compound & system & method & remark & result \\
\hline
free-standing cubic (P-43m) HfO2(111) slab with 5 cation layers & adsorbates: none, symmetry: constrained & r²SCAN+rVV10 & not checked against measurements; keeps its phase only while its symmetry is held & distance between cation planes 1 and 2, counting from the side with the higher vacuum potential 2.875 Å; distance between cation planes 2 and 3, counting from the side with the higher vacuum potential 2.925 Å; distance between cation planes 3 and 4, counting from the side with the higher vacuum potential 2.923 Å; distance between cation planes 4 and 5, counting from the side with the higher vacuum potential 2.871 Å \\
vacancy-compensated Co-doped Pca2₁ HfO2, Co on 3.12% of cation sites and vacancies on 1.56% of O sites & fully relaxed, single Hf31CoO63 SQS & r²SCAN+rVV10 & - & mass density ρ 10.351 g/cm^3; effective polar phonon frequency 309 1/cm \\